Simulation summary

When extra O atom at an interstitial site near the amorphous HfO2/amorphous Al2O3 interface (distance to interface 2 = 5.1 Å, in a-Al2O3, CN(O) = 2 at q = +2, CN(Al) = 3 at q = -2) is calculated with HSE06 hybrid DFT (remark: one site in one model; shallow levels aren't counted; includes a wider rearrangement of the stack; the defect moves or rebonds away from this site; its depth differs with its charge), the most stable defect charge state with the Fermi energy at the amorphous HfO2 valence-band edge is 2 e and the stable charge state with the Fermi level at the conduction band minimum of a-HfO2 is -2 e.